When the (101) surface of γ-TiAl (space group P4/mmm) (4.6 Å film) is calculated with DFT-r2SCAN, the surface energy per unit area is 1.91 J m⁻².

When PtSeTe (11-20) (space group No. 156) (thickness t = 7.8 Å) is calculated with PET-OMat-S (machine-learned potential), the surface energy per unit area is 0.79 J m⁻².

When the (11-20) surface of ScAlN2 (space group R-3m) (6.1 Å film) is calculated with DFT-PBE, the surface energy per unit area is 2.33 J m⁻².

When a (001)-oriented surface of Ru-Al compound Ru2Al3 (space group No. 139) (thickness t = 7.2 Å) is calculated with PET-OMat-S (machine-learned potential), the surface energy per unit area is 1.21 J m⁻².

We ran PET-OMAD-S (machine-learned potential) on the (100) surface of ZrLi (space group P4/nmm) (9.0 Å film) and found that its surface energy per unit area is 1.18 J m⁻².

We ran SevenNet-0 (machine-learned potential) on a (11-20)-oriented surface of lithium scandium telluride (LiScTe2) (space group No. 160) (thickness t = 4.6 Å) and found that its surface energy per unit area is 0.07 J m⁻².

We ran DFT-PBE on PtNiGeSi (110) (space group No. 99) (thickness t = 7.1 Å) (remark: doubtful: it includes the strain energy of another functional's geometry) and found that its surface energy per unit area is 0.56 J m⁻².

We ran DFT-r2SCAN on a (311)-oriented surface of Pd-Al compound PdAl2 (space group No. 225) (thickness t = 8.9 Å) and found that its surface energy per unit area is 1.70 J m⁻².

We ran DFT-PBE on the (100) surface of Nb2CN (space group Imm2) (7.5 Å film) and found that its surface energy per unit area is 2.68 J m⁻².

We ran DFT-PBEsol on TiMo3CN (010) (space group No. 44) (thickness t = 8.5 Å) and found that its surface energy per unit area is 2.27 J m⁻².

When a (110)-oriented surface of Mn-Fe-Ni compound MnFeNi (space group No. 47) (thickness t = 4.0 Å) is calculated with MEAM (force field), the surface energy per unit area is 1.71 J m⁻².

When the (100) surface of GaAl4Sb5 (space group Imm2) (4.4 Å film) is calculated with vdW-DF2 (remark: doubtful: it includes the strain energy of another functional's geometry), the surface energy per unit area is 0.44 J m⁻².